Computed values

Task: estimate the r²SCAN result for an O atom (bonded to 3 In; 3.32 Å from the defect) at an O vacancy (charge 0; the missing O was bonded to 1 In and 2 Ga; nearest metals In at 1.5 Å, Ga at 1.9 Å, In at 3.2 Å, Ga at 3.2 Å and Ga at 3.4 Å) in amorphous oxide of In and Ga in the atomic ratio 2:1 (remark: not checked against measurements; a learned potential made the glass; includes a lasting rearrangement of the glass; with the core hole its sign may differ).
Answer: initial-state O 1s core-level binding energy shift relative to the O average in the defect-free film -0.19 eV and O 1s binding energy shift in the initial-state approximation, relative to the same atom without the defect -0.08 eV

Q: What does DD-r²SCAN give for the N–N complex (NO–NO) in rock-salt MgO (in its lowest form at each charge) (remark: not checked against measurements)?
A: The trap level E_t − E_v (2+/1−) is 3.36 eV, the pressure coefficient of the (+2/-1) charge transition level with respect to the valence band edge is -14 meV/GPa and the pressure coefficient of the (+2/-1) transition level relative to the conduction band, as depth below the CBM is 79 meV/GPa.

Q: What does B2GP-PLYP-D3(BJ)//ωB97X-D3(BJ) give for the gas-phase ion-pair formation e⁻ + AlMe2(hmds) → AlMe2⁺ + hmds⁻ + e⁻ (hmds: bis(trimethylsilyl)amido) (remark: not checked against measurements)?
A: The 0 K thermochemical limit for the reaction is 8.43 eV.

Q: What does HSE06 ΔSCF give for an Al atom (bonded to 4 O at 1.71 to 1.83 Å; 3.0 Å from the defect's centre; 5.4 Å into the amorphous Al2O3 from the interface) at an O vacancy (charge 0; 5.2 Å into the amorphous Al2O3 from the interface) in a stack of a-Al2O3 on a-SiO2 (remark: atoms' shifts narrowly missed their lab check; one small model of the interface; the frozen core made Al's shifts 12% off in test molecules)?
A: The defect-induced shift in the Al 2p binding energy of the same atom is -0.21 eV.